CaAu8Bi3 in R3m, no. 160 by DFT-r2SCAN -> number of electrons in occupied 5d states per Au atom 9.7, gold 5d band centre (filled states only, Fermi level at zero) -4.39 eV, number of electrons in occupied 6s states per Bi atom 2.0, bismuth 6s band centre (filled states only, Fermi level at zero) -10.88 eV, number of electrons in occupied 6p states per Bi atom 3.3, bismuth 6p band centre (filled states only, Fermi level at zero) -3.15 eV
Y2IrAl4Ge2 in I4/mmm, no. 139 by DFT-r2SCAN -> number of electrons in occupied 4s states per Ge atom 1.3, germanium 4s band centre (filled states only, Fermi level at zero) -8.88 eV, number of electrons in occupied 4p states per Ge atom 3.1, germanium 4p band centre (filled states only, Fermi level at zero) -2.99 eV
C30H36Br2N2O4 in P-1, no. 2 by r2SCAN+rVV10 -> number of electrons in occupied 2p states per C atom 2.8, band center ε_2p − E_VBM of occupied C states -4.36 eV, number of electrons in occupied 1s states per H atom 0.7, band center ε_1s − E_VBM of occupied H states -4.17 eV, number of electrons in occupied 2p states per O atom 4.6, band center ε_2p − E_VBM of occupied O states -2.98 eV
Ba2BiGaO6 in Fm-3m, no. 225 by DFT-r2SCAN -> number of electrons in occupied 5p states per Ba atom 5.9, barium 5p band centre (filled states only, Fermi level at zero) -10.16 eV, number of electrons in occupied 6s states per Bi atom 1.0, bismuth 6s band centre (filled states only, Fermi level at zero) -8.93 eV, number of electrons in occupied 6p states per Bi atom 1.2, bismuth 6p band centre (filled states only, Fermi level at zero) -4.10 eV
C8H12BGaIN4S2 in C2/m, no. 12 by r2SCAN+rVV10 -> number of electrons in occupied 3p states per S atom 4.3, band center ε_3p − E_VBM of occupied S states -2.50 eV, number of electrons in occupied 5p states per I atom 5.4, band center ε_5p − E_VBM of occupied I states -1.42 eV
Zr2GaTe in Cmcm by r2SCAN+rVV10 -> number of electrons in occupied 4d states per Zr atom 3.1, zirconium 4d band centre (filled states only, Fermi level at zero) -2.01 eV, number of electrons in occupied 4s states per Ga atom 1.0, gallium 4s band centre (filled states only, Fermi level at zero) -6.92 eV, number of electrons in occupied 4p states per Ga atom 2.4, gallium 4p band centre (filled states only, Fermi level at zero) -2.66 eV
CeYCu2O2Te2 in P4mm, no. 99 by DFT-r2SCAN -> number of electrons in occupied 3d states per Cu atom 9.8, band center ε_3d − E_VBM of occupied Cu states -3.01 eV, number of electrons in occupied 2p states per O atom 4.8, band center ε_2p − E_VBM of occupied O states -4.97 eV, number of electrons in occupied 5s states per Te atom 1.7, band center ε_5s − E_VBM of occupied Te states -12.38 eV
Cu5GaAl2 in I4/mmm by DFT-r2SCAN -> number of electrons in occupied 3p states per Al atom 2.6, aluminum 3p band centre (filled states only, Fermi level at zero) -4.64 eV
La6InGa in P4/mmm, no. 123 by DFT-r2SCAN -> number of electrons in occupied 5p states per In atom 2.1, indium 5p band centre (filled states only, Fermi level at zero) -1.21 eV, number of electrons in occupied 4s states per Ga atom 1.2, gallium 4s band centre (filled states only, Fermi level at zero) -5.63 eV, number of electrons in occupied 4p states per Ga atom 2.1, gallium 4p band centre (filled states only, Fermi level at zero) -1.18 eV
ZrTaGa in Fmmm, no. 69 by DFT-r2SCAN -> number of electrons in occupied 4p states per Ga atom 2.5, gallium 4p band centre (filled states only, Fermi level at zero) -2.58 eV
CoIrS4 in P21/c, no. 14 by DFT-r2SCAN -> number of electrons in occupied 3d states per Co atom 7.7, cobalt 3d band centre (filled states only, Fermi level at zero) -2.26 eV, number of electrons in occupied 5d states per Ir atom 7.6, iridium 5d band centre (filled states only, Fermi level at zero) -4.50 eV, number of electrons in occupied 3p states per S atom 4.3, sulfur 3p band centre (filled states only, Fermi level at zero) -5.88 eV
Na2Pd(SeO3)2 in C2/m, no. 12 by DFT-r2SCAN -> number of electrons in occupied 4d states per Pd atom 8.6, band center ε_4d − E_VBM of occupied Pd states -1.26 eV, number of electrons in occupied 4p states per Se atom 2.2, band center ε_4p − E_VBM of occupied Se states -5.35 eV, number of electrons in occupied 2p states per O atom 4.9, band center ε_2p − E_VBM of occupied O states -3.36 eV
Zr3Ni2PtAl3 in P-62m by DFT-r2SCAN -> number of electrons in occupied 4d states per Zr atom 3.1, zirconium 4d band centre (filled states only, Fermi level at zero) -2.08 eV, number of electrons in occupied 3d states per Ni atom 8.8, nickel 3d band centre (filled states only, Fermi level at zero) -2.14 eV, number of electrons in occupied 5d states per Pt atom 8.9, platinum 5d band centre (filled states only, Fermi level at zero) -4.45 eV
Sc3SnSe2 in Immm by DFT-r2SCAN -> number of electrons in occupied 3d states per Sc atom 1.9, scandium 3d band centre (filled states only, Fermi level at zero) -2.89 eV, number of electrons in occupied 5s states per Sn atom 1.4, tin 5s band centre (filled states only, Fermi level at zero) -7.85 eV, number of electrons in occupied 5p states per Sn atom 3.4, tin 5p band centre (filled states only, Fermi level at zero) -2.18 eV
Ge3SCl4 in Cc, no. 9 by r2SCAN+rVV10 -> number of electrons in occupied 4s states per Ge atom 1.9, band center ε_4s − E_VBM of occupied Ge states -5.73 eV, number of electrons in occupied 4p states per Ge atom 1.7, number of electrons in occupied 3p states per S atom 4.5, band center ε_3p − E_VBM of occupied S states -2.23 eV, number of electrons in occupied 3p states per Cl atom 5.3
Sc3AgZn8 in R3m, no. 160 by DFT-r2SCAN -> number of electrons in occupied 3d states per Sc atom 2.2, scandium 3d band centre (filled states only, Fermi level at zero) -1.65 eV, number of electrons in occupied 4d states per Ag atom 9.8, silver 4d band centre (filled states only, Fermi level at zero) -5.22 eV, number of electrons in occupied 3d states per Zn atom 10, zinc 3d band centre (filled states only, Fermi level at zero) -7.68 eV
TiCoRhCu in Pmmm, no. 47 by DFT-r2SCAN -> number of electrons in occupied 3d states per Ti atom 2.9, titanium 3d band centre (filled states only, Fermi level at zero) -2.78 eV, number of electrons in occupied 3d states per Co atom 7.8, cobalt 3d band centre (filled states only, Fermi level at zero) -2.26 eV, number of electrons in occupied 4d states per Rh atom 8.4, rhodium 4d band centre (filled states only, Fermi level at zero) -3.29 eV
Ba4AsPO in Cmcm, no. 63 by r2SCAN+rVV10 -> number of electrons in occupied 3p states per P atom 4.8, band center ε_3p − E_VBM of occupied P states -0.85 eV, number of electrons in occupied 2p states per O atom 5.3, band center ε_2p − E_VBM of occupied O states -2.78 eV
Sc3Pt4In4 in Immm, no. 71 by DFT-r2SCAN -> number of electrons in occupied 3d states per Sc atom 1.7, scandium 3d band centre (filled states only, Fermi level at zero) -2.44 eV, number of electrons in occupied 5d states per Pt atom 9.0, platinum 5d band centre (filled states only, Fermi level at zero) -3.55 eV, number of electrons in occupied 5s states per In atom 1.2, indium 5s band centre (filled states only, Fermi level at zero) -6.09 eV
Bi4Te3 in R-3m, no. 166 by r2SCAN+rVV10 -> number of electrons in occupied 6s states per Bi atom 1.9, bismuth 6s band centre (filled states only, Fermi level at zero) -11.15 eV, number of electrons in occupied 6p states per Bi atom 2.9, bismuth 6p band centre (filled states only, Fermi level at zero) -3.26 eV, number of electrons in occupied 5s states per Te atom 1.9, tellurium 5s band centre (filled states only, Fermi level at zero) -11.48 eV
In3Sn4Te8 in C2/m, no. 12 by r2SCAN+rVV10 -> number of electrons in occupied 5s states per Te atom 1.7, tellurium 5s band centre (filled states only, Fermi level at zero) -11.37 eV, number of electrons in occupied 5p states per Te atom 4.3, tellurium 5p band centre (filled states only, Fermi level at zero) -2.90 eV
Sr2CaSnH2 in Cmcm, no. 63 by r2SCAN+rVV10 -> number of electrons in occupied 5s states per Sn atom 1.7, band center ε_5s − E_VBM of occupied Sn states -6.12 eV, number of electrons in occupied 5p states per Sn atom 4.4, band center ε_5p − E_VBM of occupied Sn states -0.64 eV, number of electrons in occupied 1s states per H atom 1.6, band center ε_1s − E_VBM of occupied H states -3.76 eV
CaSc2O4 in Fd-3m by DFT-r2SCAN -> number of electrons in occupied 3d states per Sc atom 1.2, band center ε_3d − E_VBM of occupied Sc states -1.98 eV, number of electrons in occupied 2p states per O atom 5.1, band center ε_2p − E_VBM of occupied O states -1.47 eV
In3AlTe4 in Pmn21 by r2SCAN+rVV10 -> number of electrons in occupied 5p states per Te atom 4.3, tellurium 5p band centre (filled states only, Fermi level at zero) -3.11 eV
Y2Ni2Ag3 in Cmmm by DFT-r2SCAN -> number of electrons in occupied 4d states per Y atom 2.2, yttrium 4d band centre (filled states only, Fermi level at zero) -2.37 eV, number of electrons in occupied 3d states per Ni atom 8.9, nickel 3d band centre (filled states only, Fermi level at zero) -1.92 eV, number of electrons in occupied 4d states per Ag atom 9.8, silver 4d band centre (filled states only, Fermi level at zero) -4.96 eV
CsCdVO4 in P21, no. 4 by DFT-r2SCAN -> number of electrons in occupied 5p states per Cs atom 6.0, band center ε_5p − E_VBM of occupied Cs states -6.22 eV, number of electrons in occupied 4d states per Cd atom 9.9, band center ε_4d − E_VBM of occupied Cd states -6.35 eV, number of electrons in occupied 3d states per V atom 3.0, band center ε_3d − E_VBM of occupied V states -2.78 eV
CsKMn2Br6 in C2/c, no. 15 by r2SCAN+U+rVV10 -> number of electrons in occupied 5p states per Cs atom 6.0, band center ε_5p − E_VBM of occupied Cs states -6.58 eV, number of electrons in occupied 3p states per K atom 6.0, band center ε_3p − E_VBM of occupied K states -11.61 eV, number of electrons in occupied 3d states per Mn atom 5.2, band center ε_3d − E_VBM of occupied Mn states -2.73 eV
SnBi in I-4m2, no. 119 by r2SCAN+rVV10 -> number of electrons in occupied 5s states per Sn atom 1.7, tin 5s band centre (filled states only, Fermi level at zero) -6.74 eV, number of electrons in occupied 5p states per Sn atom 2.3, tin 5p band centre (filled states only, Fermi level at zero) -2.94 eV, number of electrons in occupied 6s states per Bi atom 1.8, bismuth 6s band centre (filled states only, Fermi level at zero) -10.89 eV
LaB4 in P4/mbm, no. 127 by DFT-r2SCAN -> number of electrons in occupied 5d states per La atom 1.9, lanthanum 5d band centre (filled states only, Fermi level at zero) -3.78 eV, number of electrons in occupied 4f states per La atom 0.2, lanthanum 4f band centre (filled states only, Fermi level at zero) -2.55 eV, number of electrons in occupied 2p states per B atom 2.4, boron 2p band centre (filled states only, Fermi level at zero) -4.69 eV
LaYRh4In2 in P-6m2, no. 187 by DFT-r2SCAN -> number of electrons in occupied 5d states per La atom 2.0, lanthanum 5d band centre (filled states only, Fermi level at zero) -2.38 eV, number of electrons in occupied 4f states per La atom 0.2, lanthanum 4f band centre (filled states only, Fermi level at zero) -1.57 eV, number of electrons in occupied 4d states per Y atom 1.9, yttrium 4d band centre (filled states only, Fermi level at zero) -2.37 eV
Zn3P2 in Ia-3, no. 206 by DFT-r2SCAN -> number of electrons in occupied 3d states per Zn atom 10, band center ε_3d − E_VBM of occupied Zn states -7.49 eV, number of electrons in occupied 3p states per P atom 4.8, band center ε_3p − E_VBM of occupied P states -3.23 eV
Mg2Ni5B2As in P4/mbm by DFT-r2SCAN -> number of electrons in occupied 3d states per Ni atom 8.9, nickel 3d band centre (filled states only, Fermi level at zero) -2.51 eV, number of electrons in occupied 2p states per B atom 2.9, boron 2p band centre (filled states only, Fermi level at zero) -4.64 eV, number of electrons in occupied 4s states per As atom 1.7, arsenic 4s band centre (filled states only, Fermi level at zero) -12.25 eV